Simulation summary

Task: estimate the r2SCAN+rVV10 result for TaN (11-20) [P-62m] grown on cubic TaC (100).
Answer: contact potential across the interface 1.55 eV

Q: What does r2SCAN+rVV10 give for hexagonal MoN (10-10) grown on cubic Co (100) (remark: the work of separation and contact potential missed their lab checks)?
A: The contact potential across the interface is 0.48 eV.

Task: estimate the r2SCAN+rVV10 result for Im-3m W(110) on P-62m Pd2Si(10-10) (remark: the work of separation and contact potential missed their lab checks).
Answer: contact potential across the interface 0.03 eV

Q: What does r2SCAN+rVV10 give for tetragonal MoO2 (100) grown on cubic Bi2Ru2O7 (111) (remark: the work of separation and contact potential missed their lab checks)?
A: The contact potential across the interface is 0.95 eV.

Q: What does r2SCAN+rVV10 give for cubic LaNi2 (111) grown on orthorhombic TaNi3 (100)?
A: The contact potential across the interface is -1.78 eV.

Q: What does r2SCAN+rVV10 give for Fd-3m LiGa(111) on Fd-3m YNi2(111) (remark: the work of separation and contact potential missed their lab checks)?
A: The contact potential across the interface is -0.34 eV.

Q: What does r2SCAN+rVV10 give for orthorhombic Pt2Ge3 (100) grown on cubic Mo3Ge (111) (remark: the work of separation and contact potential missed their lab checks)?
A: The contact potential across the interface is 0.60 eV.

Q: What does r2SCAN+rVV10 give for hexagonal AuSn (10-11) grown on cubic TiN (100) (remark: the work of separation and contact potential missed their lab checks)?
A: The contact potential across the interface is 1.46 eV.